Computed values

* Ag1 Al1 Ga4 [C2/c]: r2SCAN meta-GGA states at the Fermi level per eV per atom of its element (Ag 4d) 0.073, states at the Fermi level per eV per atom of its element (Ga 4s) 0.10, states at the Fermi level per eV per atom of its element (Ga 4p) 0.30, states at the Fermi level per eV per atom of its element (Al 3p) 0.29